DFT results

Crystal & Symmetry & Theory & Result \\
\hline
LaHfNi2 & Amm2 & r2SCAN & density 9.493 g/cm3; average nearest-neighbor distance 2.675 Å; lattice parameter a 4.292 Å; unit-cell edge length b 3.450 Å; lattice parameter c 10.27 Å; mean bond length between the Hf site and its 7 nearest neighbours 2.794 Å \\
HfRu2B2 & I4/mmm & HSE06 & DOS within ~0.2 eV of EF 0.356 states/eV per atom \\